Computed values

When the aqueous reaction HF + Al(OH)2(NH2)(H2O) → NH3 + AlF(OH)2(H2O) (undissociated molecules at 1 mol/L in pure water, no explicit solvent) is calculated with LC-ωPBE-D3(BJ)/SMD//B3LYP-D4 (remark: checked against only a few measurements; the continuum hydrates HF too weakly), the ΔG at 25 °C is -26.1 kJ/mol.

We ran r2SCAN on HSE06 geometries on Ru on Zr's site in monoclinic ZrO2 (P21/c) (charge +1, spin 3/2, about C1 symmetry, nucleus: Zr with 7 O at 2.04 to 2.25 Å, 3.2 Å from the atom with the most spin) (remark: hardly checked against measurements for such a metal; the isotropic part is numerically unsure by about 3 MHz; the isotropic part lacks core polarization; in a test radical the isotropic part was over 25% off the all-electron value) and found that its ⁹¹Zr Fermi contact term A$_{iso}$ is -6.72 MHz.

When gaseous (CF3)2CO (name: hexafluoroacetone) is calculated with binary-encounter-Bethe (BEB) theory on G0W0 levels//ωB97X-D3(BJ) (remark: not checked against measurements), the total ionisation cross section σ$_{ion}$ for 15 eV electrons is 0.137 Å², the total ionisation cross section σ$_{ion}$ for 20 eV electrons is 1.26 Å², the total ionisation cross section σ$_{ion}$ for 30 eV electrons is 4.84 Å², the total ionisation cross section σ$_{ion}$ for 50 eV electrons is 9.25 Å², the total ionisation cross section σ$_{ion}$ for 70 eV electrons is 11.2 Å² and the total ionisation cross section σ$_{ion}$ for 100 eV electrons is 12.3 Å².

When the reaction OH* + phenol → OPh* + H2O (surface group's replacement) on hydroxylated β-Ga$_{2}$O$_{3}$(010) with a terminal-OH coverage of 5.8 per nm² and a bridging-OH coverage of 5.8 per nm² (1.37 nm² simulation cell) is calculated with transition-state theory on ωB97M-V//r2SCAN+rVV10 (remark: not checked against measurements; the barrier may be largely the molecule's release from another site; the products lie above the transition state), the log k (base 10, s⁻¹) referenced to the adsorbed state, T = 100 °C is 4.9, the log k (base 10, s⁻¹) referenced to the adsorbed state, T = 200 °C is 6.6, the log k (base 10, s⁻¹) referenced to the adsorbed state, T = 300 °C is 7.7 and the log k (base 10, s⁻¹) referenced to the adsorbed state, T = 400 °C is 8.5.

When P42/nmc tetragonal HfO$_{2}$, Li on 6.25% of cation sites, compensating O vacancies on 4.69% of O sites (fully relaxed Hf$_{30}$Li$_{2}$O$_{61}$ supercell, one special quasi-random structure) is calculated with DFT-HSE06 (remark: not checked against measurements; the tetragonal cell is distorted, and is tetragonal only on average), the orientationally averaged ε$_{∞}$ is 4.27.

When a C atom (bonded to H and 2 C, and to Ru of the surface; one of 2 alike) of intact adsorbed RuCp2 on clean RuAl(110) surface (adsorption density 1.00 nm⁻²) is calculated with RPBE ΔSCF on r2SCAN+rVV10 geometries (remark: not checked against measurements; partly dissociated, with a bond stretched by over 18%; at best metastable, as a reacted form is lower), the E$_{B}$(C 1s) + Φ(adsorbate-free surface) − E$_{B}$(C 1s, C bonded to H, 2 C and Ru in RuCp2 gas) is -1.51 eV.

We ran DFT-PBEsol on the band of the antisymmetric Al-O stretch of OH bonded to three Al (7 modes per cell) on chlorinated α-Al2O3(0001), with 5.1 terminal Cl and 5.1 bridging OH per nm² (slab model with a cell area of 1.4 nm²) (remark: such values missed their lab check in r2SCAN+rVV10) and found that its intensity-weighted band centre (harmonic) is 629 cm⁻¹.

When a lone Ir ad-atom on Nb(100) is calculated with r2SCAN+rVV10, the energy change on exchange with a surface atom is 0.573 eV.

We ran r2SCAN on HSE06 geometries on a Sc atom occupying a Hf lattice site next to a Zr atom occupying a Hf lattice site in monoclinic HfO$_{2}$ (charge +1, spin 1, about C1 symmetry, nucleus: O with 3 Hf at 2.04 to 2.21 Å, 2.63 Å from the atom with the most spin) (remark: in a test radical the isotropic part was over 25% off the all-electron value) and found that its a$_{iso}$(¹⁷O) is -10.2 MHz and its ¹⁷O dipolar hyperfine coupling T (A∥ = a$_{iso}$ + 2T) is -7.67 MHz.

When the dissociation of adsorbed AlI$_{3}$ into adsorbed AlI$_{2}$ and I on Al/Sc-terminated Al$_{3}$Sc(111) with 7.7 preadsorbed Br atoms per nm² (periodic surface cell of 1.16 square nanometres) is calculated with harmonic transition-state theory on RPBE//rev-vdW-DF2 (remark: may be too fast, as any rise to the separated fragments isn't counted), the log10 of the probability of reaction per impinging gas molecule at 300 °C, provided the layer does not block it is -21.1.

When the mean spectrum of 8 random O atoms in a-InZnO (In:Zn = 1:3) (defect-free, melt-quenched sample 7, broadened by 1 eV, energy scale aligned to the experimental peak of ZnO) is calculated with r2SCAN with half a core hole (remark: such values missed their lab check; a learned potential made the glass), the photon energy at which the O K-edge absorption cross section first reaches 0.25 Mb is 531.56 eV, the spectral centroid E$_{c}$ of the oxygen K-edge absorption in the range 528 to 548 eV is 538.67 eV and the E$_{peak}$ of the O K-edge absorption (single peak) is 536.9 eV.

When H at the [1$\bar{1}$0]-tilt Σ3 (112) coherent twin boundary in body-centered cubic W (solute concentration per unit boundary area: 1.36 nm⁻²) is calculated with RPBE (remark: the same calculation in r2SCAN missed its lab check), the segregation energy at the most favorable segregation site, referenced to the lowest-energy bulk W site (negative means segregation is favorable) is -0.61 eV.